Calculated properties

Within HISS, hydrogen interstitial close to the amorphous HfO2/amorphous SiO2 interface (2.5 Å inside a-SiO2 from interface 2, coordinated by 1 O (q = +1) or 1 Si (q = -1)) (remark: one site in one model; includes a wider rearrangement of the stack; not converged with the cell's size; the same calculation in HSE06 missed its lab check) is found to have a Fermi level above the amorphous HfO2 VBM at which charge states +1 and -1 have equal formation energy of 4.30 eV.